DFT results

Formula, System, Method, Remark, Result
gaseous YCl2(OSiMe3), name: dichloro(trimethylsiloxo)yttrium, ωB97M-V//ωB97X-D3(BJ), -, change in the cation's energy on relaxing from the neutral's geometry -0.98 eV; change in the anion's energy on relaxing from the neutral's geometry -0.15 eV
gaseous La(NMe2)3, name: tris(dimethylamido)lanthanum, ωB97M-V//ωB97X-D3(BJ), -, change in the cation's energy on relaxing from the neutral's geometry -0.65 eV; change in the anion's energy on relaxing from the neutral's geometry -0.10 eV
gaseous Mg(SiMe3)2, name: bis(trimethylsilyl)magnesium, ωB97M-V//ωB97X-D3(BJ), -, change in the cation's energy on relaxing from the neutral's geometry -0.55 eV
gaseous MnCp(C2Me2)(CO), name: (2-butyne)(carbonyl)(cyclopentadienyl)manganese, ωB97M-V//ωB97X-D3(BJ), a ground state's spin is unsure, change in the cation's energy on relaxing from the neutral's geometry -0.23 eV